Task: estimate the PBEsol result for TaTi₂ScO₈ (space group I4̄m2, No. 119).
Answer: incompressibility 204 GPa

Task: estimate the PBEsol result for CuAuSn (space group P42/mmc).
Answer: density of states N(E) averaged over approximately E_F ± 0.4 eV 0.382 states/eV per atom and highest Γ-point phonon frequency of the simulation cell 208.2 cm-1

Q: What does HSE06 give for LiICl₂ (space group P6₃/mmc, No. 194)?
A: The computed minimum direct band gap is 1.924 eV.

Q: What does LDA give for Ge₇C (space group Pm, No. 6)?
A: The v_t (polycrystal) is 3.232 km/s and the θ_D^el is 399.8 K.

Task: estimate the TM result for Cs2RbAlF6 (space group Fm-3m).
Answer: computed minimum direct band gap 6.892 eV

Q: What does GFN1-xTB (tight binding) give for AlIn₅P₄As₂ (space group P3m1, No. 156) (+1.6% biaxial strain in the (0001) plane) (remark: without LO-TO splitting)?
A: The highest optical phonon frequency at Γ is 401 cm-1.

Task: estimate the SG4 result for SnAl₅ (space group Cmmm, No. 65).
Answer: minimum optical phonon frequency ω_min at the Γ point (imaginary modes negative) 49.10 cm-1

Q: What does TPSS give for YSi₂ (yttrium disilicide) (space group P6/mmm, No. 191) (+1.6% uniaxial strain along [0001])?
A: The density of states N(E) averaged over approximately E_F ± 0.2 eV is 0.569 states/eV per atom and the mean Fermi speed is 7.156 10⁵ m/s.

Task: estimate the r2SCAN+rVV10 result for B2 CoTi (+6.75% shear strain between [001] and [110]).
Answer: computed band gap 0.00 eV
In the lab, unstrained CoTi (Pm-3m) shows a band gap of 0 eV (a metal, no gap).

Q: What does PET-OMAD-S (machine-learned potential) give for SrSn4Se5 (space group Immm) (-3% uniaxial strain along [010], other dimensions held) (remark: without LO-TO splitting)?
A: The highest optical phonon frequency at Γ is 218 cm-1.

Q: What does MACE-MPA-0 (machine-learned potential) give for MnCo2Zn4 (space group R-3m) (on the lattice of MnCo2Al4) (remark: doubtful: the cells may differ in a second way, such as a distortion that only some of them made, so their differences needn't come from the stated change; without LO-TO splitting)?
A: The highest optical phonon frequency at Γ is 242 cm-1.

Task: estimate the MACE-MPA-0 (machine-learned potential) result for Zn₅Ni₄Pd (space group P4/mmm, No. 123) (remark: doubtful: it relaxed to a cell whose proportions differ from the given one's by over 8%).
Answer: VRH shear modulus G 39.52 GPa, E_VRH 108.2 GPa, single-crystal elastic constant C11 146.4 GPa, single-crystal elastic constant C12 132.6 GPa, single-crystal elastic constant C13 131.9 GPa and single-crystal elastic constant C33 155.6 GPa

Task: estimate the SevenNet-l3i5 (machine-learned potential) result for InZnAu₄La (space group I4̄m2, No. 119).
Answer: VRH shear modulus G 14.68 GPa, E_VRH 41.88 GPa, single-crystal elastic constant C11 117.5 GPa, single-crystal elastic constant C12 87.84 GPa, single-crystal elastic constant C13 75.87 GPa and single-crystal elastic constant C33 145.6 GPa

Q: What does PBEsol give for Pb₆S₅Se (space group C2/m, No. 12)?
A: The V/N is 26.2 Å3/atom.

Task: estimate the PBEsol result for fluorite ceric oxide (+1.5% shear strain between [001] and [110]).
Answer: minimum optical phonon frequency ω_min at the Γ point (imaginary modes negative) 276.0 cm-1, relative permittivity ε_r (electronic contribution, averaged over directions) 7.816 and polarization-averaged long-wavelength refractive index 2.796
Experiment gives unstrained CeO2 (cubic, Fm-3m) a refractive index of 2.2 (at 5000 nm). Experiment gives unstrained CeO2 (fluorite, Fm-3m) an electronic permittivity of 5.31.

Task: estimate the HSE06 result for α′-FeCo (-1% biaxial strain in the (111) plane).
Answer: computed band gap 0.00 eV
Experiment gives unstrained FeCo (phase not stated) a band gap of 0 eV (metallic, no gap).

Q: What does WC give for NiLa₂Si₃ (space group Pmm2, No. 25)?
A: The density of states N(E) averaged over approximately E_F ± 0.2 eV is 0.461 states/eV per atom.

Task: estimate the SOGGA result for δ-tungsten mononitride.
Answer: computed band gap 0.00 eV

Q: What does PBEsol give for GaAl₂In₃Sb₆ (space group P31m, No. 157)?
A: The V/N is 31.7 Å3/atom.

Q: What does mBEEF give for SrMg₂O₃ (space group P3̄m1, No. 164)?
A: The V/N is 11.7 Å3/atom.

Q: What does r2SCAN+SOC give for Mo₂Ta (space group Cmme, No. 67)?
A: The E_f is -0.05 eV atom⁻¹.

Q: What does HSE06 give for Zn₂Sn₄SeTe₅ (space group P3m1, No. 156)?
A: The computed band gap is 0.00 eV.

Q: What does PBEsol give for ReSrF₆ (space group R3̄, No. 148)?
A: The VRH shear modulus G is 7.99 GPa, the E_VRH is 16.21 GPa, the single-crystal elastic constant C11 is 16.41 GPa, the single-crystal elastic constant C12 is -6.93 GPa, the single-crystal elastic constant C13 is 4.68 GPa and the single-crystal elastic constant C33 is 19.95 GPa.

Task: estimate the rMS-RPBEl result for InCd₂KSe₂S₂ (space group Fmm2, No. 42) (remark: doubtful: it relaxed to a cell whose proportions differ from the given one's by over 8%).
Answer: harmonic average of the effective mass of holes over crystal directions 0.668 m_e